bare Rh(111), C atom (bonded to H and 2 C, and to Rh of the surface) of intact adsorbed hexafluoroacetylacetone (enol), coverage 1.01 per nm² by PBEsol ΔSCF on r2SCAN+rVV10 geometries (remark: not checked against measurements) -> core-level C 1s binding-energy shift (relative to C bonded to H and 2 C in gaseous Hhfac, after adding the adsorbate-free surface's work function) -2.06 eV
the gas-phase dissociative ionization e⁻ + BF2Br → BFBr⁺ + F + 2 e⁻ by B2GP-PLYP-D3(BJ)//ωB97X-D3(BJ) (remark: not checked against measurements) -> 0 K thermochemical limit for the reaction 14.78 eV
aqueous-phase Si–H hydrolysis by H2O in the SiH(SiH$_{3}$)$_{2}$-H cluster model of Si, no further explicit waters, etchant at 1 mol/L, direct path with no adduct by LC-ωPBE-D3(BJ)/SMD//B3LYP-D4 (remark: this method missed its lab check) -> Gibbs energy change ΔG for forming the prereaction complex from the separated reactants at 25 °C 10.4 kJ mol⁻¹, Gibbs energy of the activated complex minus that of the isolated reactants at 25 °C (Si–O formation and Si–H rupture with transfer of hydrogen) 184.0 kJ mol⁻¹, ΔG$_{PC}$ relative to isolated reactants (T = 25 °C) -25.1 kJ mol⁻¹
fluorinated α-Al2O3(0001), with 10.2 F per nm², reaction Al(OCH3)* + F* + Si(CH3)3(OCH3)(g) → Al(OCH3)2* + SiF(CH3)3(g) at a top Al atom (originally bonded to 3 F and 3 O), in a rebuilt form of the surface, 1.37 nm² cell by HSE06-D3(BJ)//r2SCAN+rVV10 (remark: not checked against measurements; the starting site has a lower form; the surface has many rebuilt forms, and lower ones may exist) -> reaction energy of the ligand uptake step -0.72 eV
bare (0001)-oriented ruthenium surface, surface Ru atom (bonded to 9 Ru, and to 2 C of the adsorbate; 0.1 Å above the adsorbate-free surface's top heavy atom) beside intact adsorbed imidazole, surface concentration Γ = 0.99 nm⁻² by r2SCAN ΔSCF on r2SCAN+rVV10 geometries (remark: its lab check passed, but had no case like this) -> Ru 3d5/2 binding energy (referenced to the Fermi level, calibrated to one measured line) 279.67 eV, XPS chemical shift of Ru 3d5/2 from the substrate component -0.32 eV, Ru 3d5/2 XPS shift due to initial-state effects, measured from the substrate's own peak -0.37 eV, Ru 3d5/2 final-state shift vs. the substrate line 0.05 eV
the gas-phase reaction ZnMe(hfac) → ZnMe + hfac, hfac: hexafluoroacetylacetonato by a collision-limit estimate on PBE0-D3(BJ) (remark: not checked against measurements) -> maximum possible log10 k∞ at 200 °C, k∞ in s⁻¹ -27.4, maximum possible log10 k∞ at 300 °C, k∞ in s⁻¹ -19.2, maximum possible log10 k∞ at 400 °C, k∞ in s⁻¹ -13.5
vitreous HfSiO$_{4}$, one Ne atom, at the minimum-energy site of one simulation cell, centre 2.74 Å from the closest atom of the guest-free glass, closest contact Ne···O = 2.75 Å by r2SCAN+rVV10 (remark: not checked against measurements; a learned potential made the glass) -> dissolution energy (referenced to the free gas, negative if favorable) -0.15 eV, zero-point correction to the dissolution energy 0.02 eV
bare Si(100) with asymmetric dimers in a p(2×2) arrangement, reaction Ti(NMe2)4 → Ti(NMe2)3* + NMe2* (dissociative adsorption), in-plane supercell area 1.18 nm² by r2SCAN+rVV10 (remark: crowded by its periodic images) -> d(Ti–Si) at the TS (bond formed) 2.66 Å, d(N–Si) at the TS (bond formed) 1.81 Å, R(Ti-N) in the transition-state geometry, bond broken 2.81 Å, lower bound on the magnitude of the imaginary frequency at the transition state 40 1/cm